PET-OMAD-S (machine-learned potential) gives Ta2W3Sn [Cmmm] a formation energy per atom of 0.2 eV per atom.

PBEsol gives a two-dimensional (2D) nanosheet of BiOI (+1.5% biaxial strain in its plane) a directional harmonic mean hole mass ⟨1/mh*⟩⁻¹ of 0.507 m₀, a ΔE vs. the undeformed cell of 4.141 meV/atom and an avg. in-plane σ2D (tension > 0) of 1.704 N/m.

PBEsol predicts that In₂GeS₄ [I4̄m2, #119] has a N(E) within ~0.2 eV of EF of 0.172 states/eV per atom.

GW (G₀W₀@r²SCAN) predicts that Pb₂ZnSnS₄ [R3̄m, #166] (on the lattice of Pb2CdSnS4) has a calculated smallest direct gap of 0.641 eV.

rev-vdW-DF2 predicts that V₂Sn₃SSe₉ [P3m1, #156] has a formation energy per atom of -0.4 eV per atom.

HSE06+D3(BJ) gives BiSe₂ [C2/m, #12] (+1.5% biaxial strain in the (001) plane) a calculated electronic band gap of 1.3 eV.

r²SCAN predicts that ordered Ga₀.₃₇₅Al₀.₆₂₅P₀.₁₂₅As₀.₈₇₅ [R3m, #160] (at 3 GPa) has a calculated electronic band gap of 1.5 eV.

r²SCAN+D3(BJ) gives C₂H₆Hg₂O₆S₂ [C2/c, #15] a volume of 12 Å3/atom.

HSE06 predicts that CuAgAl₂Te₄ [P1, #1] (+1% biaxial strain in the (001) plane) has a volume of 30 Å3/atom.

vdW-DF-C09 predicts that Ta₂Co₃NiSi₆ [R3m, #160] has a N(E) within ~0.4 eV of EF of 0.352 states/eV per atom.

PET-OMat-S (machine-learned potential) gives Ta₇Mo [I4/mmm, #139] (+1.5% biaxial strain in the (001) plane, other dimensions held) a ΔE vs. the undeformed cell of 9.892 meV/atom and a ⟨σ∥⟩ (tension positive) of 5.722 GPa.

rev-vdW-DF2 predicts that CuS2C2O6F6 [P-1] (-1% uniaxial strain along [010]) has a maximum local spin moment of 0.659 μ_B, a ΔE vs. the undeformed cell of 0.330 meV/atom and a tension-positive uniaxial stress of -0.308 GPa.

r²SCAN predicts that AuPbBi [Fddd, #70] has a formation energy per atom of 0.0 eV per atom.

PBEsol gives ordered Ge₀.₅Si₃.₅C [Imm2, #44] a volume of 16 Å3/atom.

EAM (force field) predicts that MoPd [Pmma, #51] (+3% biaxial strain in the (100) plane) has a volume of 17 Å3/atom.

MACE-MPA-0 (machine-learned potential) gives Ge₆SSeTe₄ [Cm, #8] a volume of 32 Å3/atom.

LDA gives TiPtS₃Te [P3m1, #156] (remark: doubtful: it includes the strain energy of another functional's geometry) a formation energy per atom of -0.9 eV per atom.

optB88-vdW gives Ga₂Al₅Sb₇ [R3m, #160] (+2% biaxial strain in the (0001) plane) a calculated electronic band gap of 0.3 eV.

HSE06+BSE gives AuZrPO₅ [C2/c, #15] a binding energy of the lowest zero-momentum exciton of 1.033 eV, a lowest optically allowed excitonic transition energy of 3.018 eV and a refractive index n at 589 nm with electron-hole interaction of 2.054.

PBEsol predicts that LiTi₃O₆ [Cm, #8] has a calculated electronic band gap of 0.0 eV.

HSE06+BSE predicts that BaBe2ZnB2O6F2 [P-3] (at 4 GPa) has a binding energy of the lowest zero-momentum exciton of 1.290 eV and a refractive index n at 589 nm with electron-hole interaction of 1.771.

PBEsol gives Pt5Ag3 [Amm2] (+1% biaxial strain in the (001) plane) a volume of 16 Å3/atom.

PBEsol gives MoSbF₆ [R3̄, #148] a magnetic moment of 0.4 μB/atom.

rVV10 gives Kr [Fm3̄m, #225] a total energy relative to the hexagonal close-packed (A3) phase of 0.02 meV/atom.

evGW0@PBEsol gives PbH₄ [C2/c, #15] a calculated smallest direct gap of 6.174 eV.

PET-OMat-S (machine-learned potential) predicts that Cu₁₂Si₅ [R32, #155] (remark: without LO-TO splitting) has a highest optical phonon frequency at Γ of 314 cm-1.

PBEsol predicts that ordered AuAlSe₀.₅S₁.₅ [C2, #5] has a lowest zone-center optical phonon frequency (negative if imaginary) of 32.71 cm-1, a relative permittivity εr (electronic contribution, averaged over directions) of 8.080 and a long-wavelength index of refraction (isotropic average) of 2.842.

Experimentally, unstrained NaCoO2 (rhombohedral, ABCABC oxygen packing, R-3m) has a = 2.88, c = 15.58 Å (powder). PBEsol gives O3-NaCoO2 [R-3m] (+0.5% uniaxial strain along [1-100]) a lattice parameter a of 2.900 Å, a cell length c of 15.36 Å, a crystal density of 5.087 g/cm^3, an average nearest-neighbor distance of 2.023 Å, a shortest bond length from Co to its first coordination sphere of 1.925 Å and a d_max from Co to its first coordination shell of 1.930 Å.

optB88-vdW predicts that HfFe4Co [F-43m] has a magnetic moment of 1.6 μB/atom.

PBEsol predicts that Li₂CdSiS₂Se₂ [Fmm2, #42] (remark: without LO-TO splitting) has a highest optical phonon frequency at Γ of 489 cm-1.

PBEsol predicts that ZrPd₂In [P4/mmm, #123] has a N(E) within ~0.2 eV of EF of 0.602 states/eV per atom, an average Fermi velocity of 3.690 10⁵ m/s, a GH of 33.51 GPa, an E_Hill of 92.42 GPa, a C11 of 159.5 GPa and a C12 of 129.5 GPa.

MACE-MPA-0 (machine-learned potential) predicts that Ba₄ZrTaRu₂O₁₂ [R3̄m, #166] (+0.5% biaxial strain in the (0001) plane) has a volume of 15 Å3/atom.